Calculated properties

ZnAsP in R3m, no. 160 by MACE-MPA-0 (machine-learned potential) -> C11 86.05 GPa, C12 45.01 GPa, C13 25.72 GPa, C33 84.71 GPa, C44 -2.42 GPa, maximum zone-centre vibrational frequency of the computational cell 260.5 cm-1
Zr2MnZn in P4/mmm, no. 123 by SevenNet-l3i5 (machine-learned potential) -> C11 209.7 GPa, C12 126.0 GPa, C13 130.5 GPa, C33 185.8 GPa, C44 -5.71 GPa, maximum zone-centre vibrational frequency of the computational cell 214.8 cm-1
half-Heusler YbPtSb by r2SCAN meta-GGA -> C11 151.0 GPa, C12 67.21 GPa
VCoIrSi3 in R3m, no. 160, 1/1 superlattice by SevenNet-0 (machine-learned potential) (remark: doubtful: it relaxed to a cell whose proportions differ from the given one's by over 8%) -> C11 227.7 GPa, C12 174.9 GPa, C13 89.79 GPa, C33 116.3 GPa, C44 -145.1 GPa, maximum zone-centre vibrational frequency of the computational cell 413.1 cm-1